Calculated properties

CuAgGe4N6 (space group #38) / rev-vdW-DF2 / density of states N(E) averaged over approximately EF ± 0.4 eV: 0.403 states/eV per atom
LuBiSi2O7 (space group C2) / MACE-MPA-0 (machine-learned potential) (remark: without LO-TO splitting) / highest Γ-point phonon frequency: 1024 1/cm
AgCuCoSn (space group #47) / PET-OMAD-S (machine-learned potential) / average volume per atom: 14.4 Å³ per atom
Nb3Mo5 (space group Imm2) / optB88-vdW / density of states N(E) averaged over approximately EF ± 0.2 eV: 0.531 states/eV per atom